Computed values

FeAg3C6N6 (space group P-31m), B substituting for C, 1 in 12 | PBEsol+DMFT | maximum dynamically screened moment of a d shell in the paramagnetic state: 0.873 μ_B | maximum equal-time d-shell moment: 1.641 μ_B
Fe6GeSi (space group P4/mmm), Ru substituting for Fe (next to 8 Fe and 4 Ge), 1 in 24 | PBEsol+DMFT | maximum dynamically screened moment of a d shell in the paramagnetic state: 1.488 μ_B | maximum equal-time d-shell moment: 2.166 μ_B